| Formula | System | Functional | Hirshfeld charge of the OH group [e] | Hirshfeld charge q of the C atom without C–H bonds [e] | Lowest CH Hirshfeld group charge [e] | Most positive Hirshfeld charge on a single CH group [e] | Spin population (Hirshfeld) of the OH moiety | Hirshfeld spin population ρ$_{s}$ of the C center without bonds to H |
|---|---|---|---|---|---|---|---|---|
| gaseous phenol⁺ | doublet, cation of: phenol | ωB97X-D3(BJ) | 0.19 | 0.18 | 0.09 | 0.18 | 0.19 | 0.20 |